{"compound": "bond-breaking step NH3* → NH2* + hydrogen adatom on molybdenum (110) with a preadsorbed CH2CHCHCH2 density of 1.8 nm⁻²", "system": "supercell area of 1.12 nm²", "method": "r2SCAN+rVV10//rev-vdW-DF2", "remark": "the same calculation in rev-vdW-DF2 missed its lab check on clean surfaces' barriers; the layer has a lower arrangement that the search missed", "barrier height from the adsorbed reactant to the transition state [eV]": 0.76, "transition-state energy relative to the separately adsorbed products [eV]": 2.04, "E_TS(covered) − E_TS(clean), both relative to the gas phase [eV]": 0.12}